Formula & Case & Functional & Remark & Result \\
\hline
amorphous InGaZnO4 (cooled at 3 K/ps) & O atom (neighbours Ga at 1.88 Å (which has 4 O), Ga at 2.03 Å (5 O), In at 2.12 Å (5 O); 2.09 Å from the defect) at an O vacancy (charge +2; the missing O was bonded to 1 In, 1 Ga and 2 Zn; nearest metals Ga at 1.9 Å, In at 2.1 Å, Zn at 2.5 Å, Zn at 2.5 Å and In at 3.7 Å), 1 eV broadening, energy scale calibrated to ZnO's measured peak & LAK with a full core hole on r²SCAN geometries & such values missed their lab check; a learned potential made the glass & E$_{onset}$ (O K-edge, σ = 0.25 Mb) 531.66 eV; center of mass of the O K-edge XAS spectrum between 528 and 548 eV 538.71 eV; oxygen K-edge absorption peak energy (1st of 2 peaks) 533.6 eV; hν at the 2nd of 2 O K-edge absorption maxima 543.1 eV \\
amorphous indium gallium oxide with an atomic In:Ga ratio of 2:1 & O atom (of a hydroxyl; neighbours In at 2.09 Å (which has 5 O), In at 2.14 Å (6 O), In at 2.55 Å (6 O); H at 0.992 Å; 0.99 Å from the defect) at interstitial H (charge +1; as a hydroxyl; nearest metals In at 2.5 Å, In at 2.5 Å, In at 2.8 Å, In at 3.0 Å and In at 3.1 Å), 1 eV broadening, energies calibrated against the measured ZnO peak & r²SCAN with half a core hole & such values missed their lab check; a learned potential made the glass & E$_{onset}$ (O K-edge, σ = 0.25 Mb) 533.35 eV; center of mass of the O K-edge XAS spectrum between 528 and 548 eV 540.00 eV; oxygen K-edge absorption peak energy (1st of 2 peaks) 534.8 eV; hν at the 2nd of 2 O K-edge absorption maxima 540.8 eV \\
amorphous multicomponent oxide with In, Ga and Zn cations in a mole ratio of 1:2:1 & mean spectrum of 64 random O atoms, pristine, broadened by 1 eV, energies aligned to the experimental peak of ZnO & r²SCAN with half a core hole & such values missed their lab check; a learned potential made the glass & E$_{onset}$ (O K-edge, σ = 0.25 Mb) 532.14 eV; center of mass of the O K-edge XAS spectrum between 528 and 548 eV 538.96 eV; photon energy at the only peak of the oxygen K-edge X-ray absorption spectrum 537.7 eV \\
amorphous gallium zinc oxide with an atomic Ga:Zn ratio of 1:1 & O atom (neighbours Ga at 1.85 Å (which has 4 O), Ga at 1.87 Å (4 O), Zn at 2.00 Å (3 O), Zn at 2.43 Å (4 O); 3.48 Å from the defect) at an O vacancy (charge 0; the missing O was bonded to 2 Ga and 1 Zn; nearest metals Ga at 1.4 Å, Zn at 1.8 Å, Ga at 2.1 Å, Ga at 3.3 Å and Zn at 3.3 Å), 1 eV broadening, energies calibrated against the measured ZnO peak & r²SCAN with a full core hole & such values missed their lab check; a learned potential made the glass & E$_{onset}$ (O K-edge, σ = 0.25 Mb) 532.66 eV; center of mass of the O K-edge XAS spectrum between 528 and 548 eV 538.79 eV; photon energy at the only peak of the oxygen K-edge X-ray absorption spectrum 536.1 eV \\